Computed values

compound, symmetry, case, theory, remark, substitution energy [eV]
Mg8YZn4, I4/mmm, "Li substituting for Mg (14-fold site), 1 in 32", HSE06, doubtful, -0.1
Ti4SnC2Se, P-6m2, "Mo substituting for Ti (site 1 of 2), 1 in 16", GGA-PBEsol, -, 1.8
PbTe₃, "P4/nmm, No. 129", "point defect Cl_Te (next to 6 Te), 1/24 substitution", GGA-PBEsol, doubtful, -0.6
SrLa₃Ti₄O₁₂, "Pmm2, No. 25", "point defect N_O (site 2 of 6), 1/24 substitution", SevenNet-l3i5 (machine-learned potential), -, 2.6
Ag₅InSn, "C2/c, No. 15", "point defect Hg_In, 1/4 substitution", r²SCAN, -, 0.2
Mg₂Cd₃Se₂Te₃, "Cm, No. 8", "point defect Bi_Te (site 2 of 3), 1/9 substitution", LDA, doubtful: it includes the strain energy of another functional's geometry, 1.9
V15Ru, Pm-3m, "Fe substituting for V (site 4 of 4), 1 in 30", HSE06, doubtful: it includes the strain energy of another functional's geometry, 0.5
Sn3Ge2, Cm, "As substituting for Ge (next to 3 Ge and 1 Sn), 1 in 12", GGA-PBEsol, -, 0.2
ordered In₀.₄Al₀.₆P, "Cm, No. 8", "point defect Ga_Al (site 2 of 3), 1/9 substitution", r2SCAN+D4, doubtful: it includes the strain energy of another functional's geometry, 0.5
Ti₂MoCo, "Fm-3m, No. 225", "vanadium on the titanium site, 1/16 substitution", r2SCAN+SOC, -, 0.0
Ag₂PbBr₄, "C2/m, No. 12", "point defect Cl_Br (2-fold site), 1/16 substitution", WC, doubtful: it includes the strain energy of another functional's geometry, -0.2
WMn2Si, Fm-3m, "Ta substituting for W, 1 in 8", r2SCAN+SOC, doubtful: it includes the strain energy of another functional's geometry, -0.6
BaPt₂Ga₂, "I4/mmm, No. 139", "point defect La_Ba, 1/5 substitution", SG4, doubtful: it includes the strain energy of another functional's geometry, -0.8
AlB2-type yttrium diboride, -, "point defect Lu_Y, 1/8 substitution", HSE06, doubtful: it includes the strain energy of another functional's geometry, -0.2
NiAs-type aluminum arsenide, "P6₃/mmc, No. 194", "point defect O_As, 1/18 substitution", HSE06, -, -2.8
B1 niobium monocarbide, -, "point defect Ba_Nb, 1/16 substitution", r²SCAN, doubtful: two programs disagree under PBEsol, 8.5
LiVN₂, "I-42d, No. 122", "point defect Zn_Li, 1/8 substitution", GGA-PBEsol, -, 1.1
CaInAlF₆, "P312, No. 149", "point defect Na_Ca, 1/6 substitution", r²SCAN, -, 4.4
beta-Ti₃Au, "Pm-3n, No. 223", "point defect Mo_Au, 1/8 substitution", MACE-MPA-0 (machine-learned potential), -, 1.8
ThZn4, I4/mmm, "Mg substituting for Zn (4-fold site), 1 in 20", r2SCAN+SOC, -, 0.5
Ba₃Ag₂, "R-3, No. 148", "point defect Li_Ag, 1/12 substitution", r²SCAN, -, 0.7
InGaPSb, "P3m1, No. 156", "point defect Te_Sb, 1/9 substitution", HSE06, doubtful, 0.6
Ba₂AuSn₃, "Fmmm, No. 69", "point defect Pd_Au, 1/4 substitution", PET-OMAD-S (machine-learned potential), -, -0.1
anti-CdI2-type dititanium oxide, "P-3m1, No. 164", "point defect Re_Ti, 1/18 substitution", WC, doubtful: it includes the strain energy of another functional's geometry, 2.9
LaIr, "P6₃/mmc, No. 194", "point defect Sr_La, 1/16 substitution", GGA-PBEsol, -, 1.5
D024 TiPd3, P63/mmc, "Mo substituting for Ti (site 2 of 2), 1 in 12", N12, doubtful: it includes the strain energy of another functional's geometry, 2.9
Hf₆CoSe₂, "P31m, No. 157", "point defect Te_Se, 1/6 substitution", GGA-PBEsol, -, 0.9
CuAl₅, "P4/mmm, No. 123", "point defect Si_Al (site 1 of 3), 1/20 substitution", r²SCAN, -, 0.6
rhombohedral BiFeO3, R3c, "Sc substituting for Fe, 1 in 8", revTPSS, doubtful: it includes the strain energy of another functional's geometry, -5.3
full-Heusler Co₂FeAl, -, "point defect Ti_Al, 1/8 substitution", r²SCAN, doubtful, 0.1
TlSbSe₂, "P1, No. 1", "point defect S_Se (site 1 of 8), 1/16 substitution", HSE06, doubtful: it includes the strain energy of another functional's geometry, 0.0
FeAl6, Cmcm, "Si substituting for Al (site 1 of 3), 1 in 24", r²SCAN, -, 0.4